Calculated properties

Within a learned potential, on a structure that the potential relaxed and DFT didn't, Os6Fe17Zr6 (No. 225) is found to have a mean atomic volume of the structure optimised with a machine-learned potential and not with DFT of 14.31 Å3/atom, a MLIP formation energy (MLIP-relaxed structure, no DFT relaxation) of -0.101 eV per atom and a MLIP energy above competing phases (MLIP-relaxed structure, no DFT relaxation) of 144 meV per atom.
Ca2PH (No. 227) was studied in DFT-PBE, where its theoretical density equals 2.00 g/cm³, its decomposition energy (negative if stable) equals 164 meV per atom and its cohesive energy (E_coh) equals 3.19 eV per atom.
VTiO3 (No. 161) was studied in r²SCAN+U+rVV10, where its average volume per atom equals 10 Å3/atom.
Within PBEsol, harmonic, SrB2O4 (No. 5) is found to have a lowest Γ-point optical phonon frequency (PBEsol, negative if imaginary) of 108 1/cm, a highest Γ-point phonon frequency without LO-TO splitting (PBEsol) of 1459 1/cm, a minimum phonon wavenumber over wave vectors that double the unit cell (DFT-PBEsol, negative when imaginary) of 49 1/cm, a maximum phonon frequency (PBEsol) of 1559 1/cm, a PBEsol mean phonon frequency ⟨ω⟩ of 561 1/cm and a PBEsol first phonon gap edge ratio (upper/lower, 1 if gapless) of 1.05.